DFT results

formula & system & experiment & functional & mass per unit volume [g/cm^3] & average nearest-neighbour interatomic distance [angstrom] & min. In–1NN distance [angstrom] & longest In–neighbour distance in the first coordination sphere [angstrom] & out-of-plane strain ε$_{⊥}$ for the (001) orientation [%] \\
\hline
InP & -1% biaxial strain in the (001) plane & unstrained InP (F-43m): density 4.79 g/cm³ (300 K) & DFT-PBEsol & 4.804 & 2.539 & 2.539 & 2.539 & 1.105 \\